Simulation summary

InGaO3 (No. 161), +3% equibiaxial strain in (11-20) / PBE / m_e*: 0.15 m_e
TiSiO4 (No. 65) / AM05 / m_e*: 0.80 m_e